compound & space group & case & functional & work function [eV] \\
\hline
MoPt5Cu4 & P4/mmm & (110) surface, 7.8 Å film & hybrid DFT (HSE06) & 5.02 \\
MnCrSe$_{4}$ & - & neutral manganese vacancy in a sheet, 36-atom cell & DFT (r2SCAN) & 5.85 \\
(10$\bar{1}$0)-oriented Ru$_{6}$Nb$_{2}$TaTi$_{3}$ surface & P$\bar{3}$m1, No. 164 & 11.4 Å film & hybrid DFT (HSE06) & 3.78 \\
(100)-oriented Ga$_{3}$IrCa surface & I4mm, No. 107 & 4.2 Å film & optB88-vdW & 3.56 \\